First-principles data

Crystal  Symmetry  Case  Theory  Remark  Result
Zn2GeSiN4  Pc  -1% uniaxial strain along [001]  GGA-PBEsol  -  harmonic average of the effective mass of holes over crystal directions 0.699 m₀; strain energy per atom 1.025 meV atom⁻¹; axial stress under uniaxial loading (tensile positive) -2.883 GPa
molysite (FeCl3)  R-3, No. 148  -  LDA  doubtful  harmonic average of the effective mass of holes over crystal directions 4.476 m₀